First-principles data

Crystal  Symmetry  System  Functional  Remark  Volume [Å³ per atom]
monoclinic PtZrS<sub>2</sub>Se<sub>2</sub>  C2/m, No. 12  (100) plane strained biaxially by -0.5%  DFT (LDA)  -  20.0
CoNiSi4  R-3m  -  GFN1-xTB (tight binding)  -  14.2
orthorhombic V<sub>2</sub>WNbSe<sub>8</sub>  Imm2, No. 44  -  DFT (PBEsol)  -  20.9
trigonal Al<sub>3</sub>NiPt  P3m1, No. 156  -  SevenNet-0 (machine-learned potential)  -  15.1
GeZnSi2O6  R3  -  SevenNet-l3i5 (machine-learned potential)  doubtful: it relaxed to a cell whose proportions differ from the given one's by over 8%  14.6
tetragonal Ni<sub>2</sub>Co<sub>5</sub>Fe<sub>9</sub>  P4/mmm, No. 123  -  DFT (PBEsol)  -  11.0
cubic MnS<sub>2</sub> (manganese disulfide)  Pa-3, No. 205  -  PET-OMat-S (machine-learned potential)  -  13.6
tetragonal ScGe<sub>2</sub>NbO<sub>8</sub>  I-4, No. 82  +1% strain applied along the [001] axis  DFT (PBEsol)  -  10.0
orthorhombic InAgClBr  Amm2, No. 38  -  optB88-vdW  -  27.6
HfTi3Si2Ge2  Pm  at 1.5 GPa  DFT (PBEsol)  -  15.5
CuAu-I ordered GaInAs<sub>2</sub>  P-4m2, No. 115  -  MACE-MPA-0 (machine-learned potential)  -  26.8
triclinic Ga<sub>3</sub>In<sub>2</sub>AsN<sub>4</sub>  P1, No. 1  +1.6% strain applied along the [001] axis  PET-MAD-S 1.6 (machine-learned potential)  -  14.9